crystal, case, functional, remark, result
"the aqueous cleavage of the In-O bond of In(OH)2(H2O)-OZn(OH)(H2O)2 (a cluster model of an oxide of In, Ga, Zn or Sn, such as IGZO or ITO) by H2O2 (keeping its O-O bond)", "3 further explicit waters, etchant at 1 mol/L, a path on which the metal first binds the new group", ωB97M-V/C-PCM//B3LYP-D4, "this method missed its lab check; includes the metal's uptake of water; the metal may hold too few waters; forms with a further bridge, which can be much lower, were left out", "Gibbs energy of the reactant complex relative to the separated reactants (25 °C) -4.6 kJ/mol; Gibbs energy of the first transition state relative to the separated reactants (In-O forms, 25 °C) -1.8 kJ/mol; Gibbs energy of the first intermediate relative to the separated reactants (with the bond whole and a new group other than water on the metal, 25 °C) -14.4 kJ/mol; Gibbs energy of the second transition state relative to the separated reactants (H transfer, 25 °C) -12.2 kJ/mol; Gibbs energy of the second intermediate relative to the separated reactants (with the bond whole and a new group other than water on the metal, 25 °C) -10.8 kJ/mol; Gibbs energy of the third transition state relative to the separated reactants (H transfer, 25 °C) 23.5 kJ/mol"
reaction of Y(OH)2(H2O)–OY(OH)2(H2O) (model compound for Y2O3) with HF and the H3O⁺ ion that cleaves the Y–O linkage in water, "reactants plus 3 explicit H2O, preformed etchant complex conc. 1 M, incoming group attaches to the metal first", r²SCAN-D4/SMD//B3LYP-D4, "this method missed its lab check; includes the metal's uptake of water; the metal may hold too few waters; forms with a further bridge, which can be much lower, were left out", "Gibbs energy of the reactant complex relative to the separated reactants (25 °C) -173.7 kJ/mol; Gibbs energy of the first transition state relative to the separated reactants (Y-F forms, 25 °C) -154.1 kJ/mol; Gibbs energy of the first intermediate relative to the separated reactants (with the bond whole and a new group other than water on the metal, 25 °C) -183.0 kJ/mol; Gibbs energy of the second transition state relative to the separated reactants (2 H transfers, 25 °C) -165.6 kJ/mol; Gibbs energy of the second intermediate relative to the separated reactants (with the bond whole and a new group other than water on the metal, 25 °C) -160.2 kJ/mol; Gibbs energy of the product complex relative to the separated reactants (25 °C) -154.5 kJ/mol"
the aqueous cleavage of the Si-O bond of SiF3-OSi(OH)3 (a cluster model of SiO2) by NH3, "3 further explicit waters, etchant at 1 mol/L, associative path", ωB97M-V/C-PCM//B3LYP-D4, this method missed its lab check, "Gibbs energy of the reactant complex relative to the separated reactants (25 °C) 17.1 kJ/mol; Gibbs energy of the first transition state relative to the separated reactants (Si-N forms, 25 °C) 28.3 kJ/mol; Gibbs energy of the first intermediate relative to the separated reactants (adduct, 25 °C) -11.1 kJ/mol; Gibbs energy of the second transition state relative to the separated reactants (Si-O forms, 25 °C) 9.6 kJ/mol; Gibbs energy of the second intermediate relative to the separated reactants (adduct, 25 °C) -9.4 kJ/mol; Gibbs energy of the third intermediate relative to the separated reactants (adduct, 25 °C) 25.8 kJ/mol"
"Si-N bond breaking by H2O (H3PO4-assisted, aqueous, Si3N4 cluster model Si(NH2)3-NHSiF3)", "microsolvated by 3 extra waters, 1 mol/L etchant, associative route", ωB97M-V/SMD//B3LYP-D4, this method missed its lab check, "Gibbs energy of the reactant complex relative to the separated reactants (25 °C) -0.2 kJ/mol; Gibbs energy of the first transition state relative to the separated reactants (Si-O forms, 25 °C) 14.3 kJ/mol; Gibbs energy of the first intermediate relative to the separated reactants (adduct, 25 °C) -4.8 kJ/mol; Gibbs energy of the second intermediate relative to the separated reactants (adduct, 25 °C) -2.7 kJ/mol; Gibbs energy of the third intermediate relative to the separated reactants (adduct, 25 °C) -45.4 kJ/mol; Gibbs energy of the fourth intermediate relative to the separated reactants (adduct, 25 °C) 2.6 kJ/mol"
Si–O bond-breaking step in the wet etching of SiO2 (modeled by the Si(OSiH3)2F-OSiH3 cluster) by aqueous HO2⁻ with retention of the etchant's O–O bond, "microsolvated by 3 extra waters, 1 mol/L etchant, associative route", ωB97M-V/SMD//B3LYP-D4, this method missed its lab check, "Gibbs energy of the reactant complex relative to the separated reactants (25 °C) 21.1 kJ/mol; Gibbs energy of the first transition state relative to the separated reactants (Si-O forms, 25 °C) 26.7 kJ/mol; Gibbs energy of the intermediate relative to the separated reactants (adduct, 25 °C) -19.5 kJ/mol; Gibbs energy of the second transition state relative to the separated reactants (Si-O breaks and H transfer, 25 °C) 48.0 kJ/mol; Gibbs energy of the product complex relative to the separated reactants (25 °C) -12.9 kJ/mol"
the aqueous cleavage of the Si-O bond of Si(OH)F2-OH by OH⁻, "3 further explicit waters, etchant at 1 mol/L, associative path", PBE0-D3(BJ)/SMD//B3LYP-D4, this method missed its lab check, "Gibbs energy of the reactant complex relative to the separated reactants (25 °C) -38.0 kJ/mol; Gibbs energy of the first transition state relative to the separated reactants (Si-O forms and H transfer, 25 °C) 19.5 kJ/mol; Gibbs energy of the intermediate relative to the separated reactants (adduct, 25 °C) -48.3 kJ/mol; Gibbs energy of the second transition state relative to the separated reactants (Si-O breaks and 2 H transfers, 25 °C) 17.5 kJ/mol; Gibbs energy of the product complex relative to the separated reactants (25 °C) -48.4 kJ/mol"
NH4⁺-assisted cleavage by F⁻ of the Si–O bond in a Si(OSiH3)2(OH)-OSiH3 cluster representing SiO2 in water, "microsolvated by 3 additional H2O, c(preassociated etchant) = 1 mol/L, associative path", ωB97M-V/SMD//B3LYP-D4, this method missed its lab check, "Gibbs energy of the reactant complex relative to the separated reactants (25 °C) 19.1 kJ/mol; Gibbs energy of the first transition state relative to the separated reactants (Si-F forms, 25 °C) 39.4 kJ/mol; Gibbs energy of the intermediate relative to the separated reactants (adduct, 25 °C) 24.9 kJ/mol; Gibbs energy of the second transition state relative to the separated reactants (Si-O breaks, 25 °C) 70.2 kJ/mol; Gibbs energy of the product complex relative to the separated reactants (25 °C) 26.9 kJ/mol"
the aqueous cleavage of the Hf-O bond of Hf(OH)3-OZr(OH)3 (a cluster model of doped or mixed HfO2) by HF2⁻, "3 further explicit waters, etchant at 1 mol/L, a path on which the metal first binds the new group", ωB97M-V/SMD//B3LYP-D4, "this method missed its lab check; includes the metal's uptake of water; the metal may hold too few waters; forms with a further bridge, which can be much lower, were left out", "Gibbs energy of the reactant complex relative to the separated reactants (25 °C) -63.4 kJ/mol; Gibbs energy of the first transition state relative to the separated reactants (Hf-F forms, 25 °C) -45.3 kJ/mol; Gibbs energy of the first intermediate relative to the separated reactants (with the bond whole and a new group other than water on the metal, 25 °C) -104.8 kJ/mol; Gibbs energy of the second transition state relative to the separated reactants (Hf-F forms and H transfer, 25 °C) -64.1 kJ/mol; Gibbs energy of the second intermediate relative to the separated reactants (with the bond whole and a new group other than water on the metal, 25 °C) -142.9 kJ/mol; Gibbs energy of the third transition state relative to the separated reactants (2 H transfers, 25 °C) -104.9 kJ/mol"
aqueous oxidation of the Si-Si bond of Si(OH)3-SiH2BH3⁻ (a cluster model of boron-doped silicon) by H2O2, "extra explicit H2O: 3, etchant: 1 mol/L, reaction type: multistep oxidation", LC-ωPBE-D3(BJ)/SMD//B3LYP-D4, this method missed its lab check, "Gibbs energy of the reactant complex relative to the separated reactants (25 °C) 25.0 kJ/mol; Gibbs energy of the first transition state relative to the separated reactants (Si-O forms and 2 H transfers, 25 °C) 98.7 kJ/mol; Gibbs energy of the intermediate relative to the separated reactants (adduct, 25 °C) 99.8 kJ/mol; Gibbs energy of the second transition state relative to the separated reactants (Si-O forms, Si-Si breaks, O-O breaks and 2 H transfers, 25 °C) 142.8 kJ/mol; Gibbs energy of the product complex relative to the separated reactants (25 °C) -522.3 kJ/mol"
aqueous cleavage of the B-N bond of B(OH)2-NHBH2 (a cluster model of boron nitride) by H3PO4, "microsolvated by 3 extra waters, 1 mol/L etchant, associative route", ωB97M-V/SMD//B3LYP-D4, this method missed its lab check, "Gibbs energy of the reactant complex relative to the separated reactants (25 °C) 24.1 kJ/mol; Gibbs energy of the first transition state relative to the separated reactants (B-O forms, 25 °C) 55.3 kJ/mol; Gibbs energy of the first intermediate relative to the separated reactants (adduct, 25 °C) 51.0 kJ/mol; Gibbs energy of the second transition state relative to the separated reactants (H transfer, 25 °C) 52.4 kJ/mol; Gibbs energy of the second intermediate relative to the separated reactants (adduct, 25 °C) 48.0 kJ/mol; Gibbs energy of the third transition state relative to the separated reactants (4 H transfers, 25 °C) 91.1 kJ/mol"
Ti-O bond breaking by OH⁻(aq) in TiO2 modeled as a Ti(OH)3-OTi(OH)3 cluster, "extra explicit H2O: 3, etchant: 1 mol/L, reaction type: hydrolysis", ωB97M-V/SMD//B3LYP-D4, "this method missed its lab check; includes the metal's uptake of water; the metal may hold too few waters; forms with a further bridge, which can be much lower, were left out", "Gibbs energy of the reactant complex relative to the separated reactants (25 °C) -40.9 kJ/mol; Gibbs energy of the transition state relative to the separated reactants (Ti-O breaks, 25 °C) -4.7 kJ/mol; Gibbs energy of the product complex relative to the separated reactants (25 °C) -17.7 kJ/mol"
cleavage of the Si–Ge bond by NH3 in water for the Si(GeH3)(OH)2-GeH3 cluster model of SiGe, "microsolvated by 3 extra waters, 1 mol/L etchant, associative route", LC-ωPBE-D3(BJ)/SMD//B3LYP-D4, this method missed its lab check, "Gibbs energy of the reactant complex relative to the separated reactants (25 °C) 21.5 kJ/mol; Gibbs energy of the first transition state relative to the separated reactants (Si-N forms, 25 °C) 50.4 kJ/mol; Gibbs energy of the first intermediate relative to the separated reactants (adduct, 25 °C) 46.1 kJ/mol; Gibbs energy of the second intermediate relative to the separated reactants (with the bond broken and a new group on the center, 25 °C) 86.8 kJ/mol; Gibbs energy of the third transition state relative to the separated reactants (H transfer, 25 °C) 84.3 kJ/mol; Gibbs energy of the product complex relative to the separated reactants (25 °C) -28.3 kJ/mol"
the aqueous cleavage of the Y-O bond of Y(OH)F(H2O)-OY(OH)2(H2O) (a cluster model of Y2O3) by HF, "3 further explicit waters, etchant at 1 mol/L, a path on which the metal first binds the new group", ωB97M-V/SMD//B3LYP-D4, "this method missed its lab check; includes the metal's uptake of water; the metal may hold too few waters; forms with a further bridge, which can be much lower, were left out", "Gibbs energy of the reactant complex relative to the separated reactants (25 °C) -106.6 kJ/mol; Gibbs energy of the first transition state relative to the separated reactants (Y-F forms, 25 °C) -67.0 kJ/mol; Gibbs energy of the first intermediate relative to the separated reactants (with the bond whole and a new group other than water on the metal, 25 °C) -128.4 kJ/mol; Gibbs energy of the second intermediate relative to the separated reactants (with the bond whole and a new group other than water on the metal, 25 °C) -84.8 kJ/mol; Gibbs energy of the third transition state relative to the separated reactants (Y-O breaks, 25 °C) -83.6 kJ/mol; Gibbs energy of the product complex relative to the separated reactants (25 °C) -90.4 kJ/mol"
Si–N bond cleavage in the silicon nitride cluster model SiF3-NHSiH3 by two HF molecules in aqueous solution, "microsolvated by 3 additional H2O, c(preassociated etchant) = 1 mol/L, associative path", LC-ωPBE-D3(BJ)/SMD//B3LYP-D4, this method missed its lab check, "Gibbs energy of the reactant complex relative to the separated reactants (25 °C) 27.2 kJ/mol; Gibbs energy of the first transition state relative to the separated reactants (Si-F forms and H transfer, 25 °C) 32.2 kJ/mol; Gibbs energy of the first intermediate relative to the separated reactants (adduct, 25 °C) 8.7 kJ/mol; Gibbs energy of the second intermediate relative to the separated reactants (adduct, 25 °C) -18.2 kJ/mol; Gibbs energy of the third transition state relative to the separated reactants (Si-F forms and H transfer, 25 °C) -4.8 kJ/mol; Gibbs energy of the third intermediate relative to the separated reactants (adduct, 25 °C) -62.3 kJ/mol"
the aqueous oxidation of the Si-Si bond of SiH3-SiH3 (a cluster model of silicon) by H2O2 with NH3, "3 further explicit waters, etchant at 1 mol/L, its parts already together, multistep oxidation", PBE0-D3(BJ)/SMD//B3LYP-D4, this method missed its lab check, "Gibbs energy of the reactant complex relative to the separated reactants (25 °C) 30.9 kJ/mol; Gibbs energy of the first transition state relative to the separated reactants (Si-O forms, 25 °C) 60.2 kJ/mol; Gibbs energy of the intermediate relative to the separated reactants (adduct, 25 °C) 55.0 kJ/mol; Gibbs energy of the second transition state relative to the separated reactants (Si-O forms, Si-Si breaks and O-O breaks, 25 °C) 76.7 kJ/mol; Gibbs energy of the product complex relative to the separated reactants (25 °C) -457.4 kJ/mol"
"Si(NH2)3–NHCH3 + H2O (aqueous Si–N cleavage assisted by H3PO4, SiCN cluster model)", "microsolvated by 3 extra waters, 1 mol/L etchant, associative route", r²SCAN-D4/SMD//B3LYP-D4, this method missed its lab check, "Gibbs energy of the reactant complex relative to the separated reactants (25 °C) -36.0 kJ/mol; Gibbs energy of the first transition state relative to the separated reactants (Si-O forms, 25 °C) -9.5 kJ/mol; Gibbs energy of the first intermediate relative to the separated reactants (adduct, 25 °C) -43.2 kJ/mol; Gibbs energy of the second transition state relative to the separated reactants (2 H transfers, 25 °C) -43.2 kJ/mol; Gibbs energy of the second intermediate relative to the separated reactants (adduct, 25 °C) -96.0 kJ/mol; Gibbs energy of the third transition state relative to the separated reactants (Si-N breaks, 25 °C) -51.4 kJ/mol"